First-principles data

* HfO2 (space group Pca21), Ta on Hf's site next to Zr on Hf's site, charge -1, spin 1, about C1 symmetry, nucleus: Zr with 7 O at 2.06 to 2.32 Å, part of the defect, 3.34 Å from the atom with the most spin: r2SCAN on HSE06 geometries (remark: hardly checked against measurements for such a metal; the isotropic part is numerically unsure by about 3 MHz; the electron may be partly the host's own; the isotropic part lacks core polarization; in a test radical the isotropic part was over 25% off the all-electron value) isotropic component of the ⁹¹Zr hyperfine tensor 7.13 MHz
* SiHCl3 adsorbed on bare rutile-phase SnO2(110), undissociated, 0.78 molecules/nm²: rev-vdW-DF2//r2SCAN+rVV10 (remark: not checked against measurements; depends on the slab's thickness; at best metastable, as a reacted form is lower in r2SCAN+rVV10) E_ad (negative values indicate attraction to the surface) -0.87 eV